Computed values

Task: estimate the r²SCAN+rVV10 result for a (001)-oriented surface of MgHf2S4 (C2/m, No. 12) (slab thickness = 11.0 Å) (remark: doubtful: it includes the strain energy of another functional's geometry).
Answer: surface energy per unit area 1.92 J/m2

Q: What does MS0 give for a (100)-oriented surface of LaAgO (P4/nmm, No. 129) (slab thickness = 12.0 Å) (remark: doubtful: it includes the strain energy of another functional's geometry)?
A: The surface energy per unit area is 0.59 J/m2.

Task: estimate the r²SCAN+SOC result for the (10-10) surface of Pt3Cu2 (P-3m1) (4.7 Å film) (remark: doubtful: it includes the strain energy of another functional's geometry).
Answer: surface energy per unit area 2.10 J/m2

Task: estimate the DFT-r2SCAN result for a (10-10)-oriented surface of Ti4Ru (R-3m, No. 166) (slab thickness = 7.7 Å).
Answer: surface energy per unit area 2.42 J/m2

Q: What does PET-OMat-S (machine-learned potential) give for the (101) surface of TiAu4 (I4/m) (13.5 Å film)?
A: The surface energy per unit area is 1.35 J/m2.

Q: What does DFT-r2SCAN give for a (100)-oriented surface of Mg3SSe2 (Immm, No. 71) (slab thickness = 7.6 Å)?
A: The surface energy per unit area is 0.81 J/m2.

Task: estimate the r²SCAN+SOC result for a (110)-oriented surface of MgSc3Au2 (P4/mmm, No. 123) (slab thickness = 9.7 Å).
Answer: surface energy per unit area 1.17 J/m2

Q: What does DFT-HSE06 give for a (11-20)-oriented surface of Mg2InN (P6_3/mmc, No. 194) (slab thickness = 6.4 Å) (remark: doubtful: it includes the strain energy of another functional's geometry)?
A: The surface energy per unit area is 1.15 J/m2.

Q: What does DFT-HSE06 give for the (001) surface of ScCr2Te4 (C2/m) (12.2 Å film) (remark: doubtful: it includes the strain energy of another functional's geometry)?
A: The surface energy per unit area is 0.70 J/m2.

Task: estimate the rev-vdW-DF2 result for a (0001)-oriented surface of TiRh3 (P6_3/mmc, No. 194) (slab thickness = 10.8 Å) (remark: doubtful: it includes the strain energy of another functional's geometry).
Answer: surface energy per unit area 2.42 J/m2

Q: What does PET-OMat-S (machine-learned potential) give for the (100) surface of SnAs (I4mm) (7.9 Å film)?
A: The surface energy per unit area is 0.45 J/m2.

Task: estimate the DFT (LDA) result for a (010)-oriented surface of BaAgBiTe3 (P2_1/m, No. 11) (slab thickness = 9.0 Å) (remark: doubtful: it includes the strain energy of another functional's geometry).
Answer: surface energy per unit area 0.47 J/m2

Q: What does LDA+U give for a (110)-oriented surface of nickel tungstate (NiWO4) (P2/c, No. 13) (slab thickness = 7.1 Å) (remark: not the ground state; doubtful: it includes the strain energy of another functional's geometry)?
A: The surface energy per unit area is 1.31 J/m2.

Q: What does DFT-PBEsol give for a (11-20)-oriented surface of In2Ga2N3As (P3m1, No. 156) (slab thickness = 5.3 Å)?
A: The surface energy per unit area is 0.93 J/m2.

Task: estimate the DFT (LDA) result for the (0001) surface of Pd3Zn2Al2 (R-3m) (13.6 Å film) (remark: doubtful: it includes the strain energy of another functional's geometry).
Answer: surface energy per unit area 1.54 J/m2

Q: What does PET-OMat-S (machine-learned potential) give for a (001)-oriented surface of Ir2Ni (I4/mmm, No. 139) (slab thickness = 5.4 Å)?
A: The surface energy per unit area is 2.88 J/m2.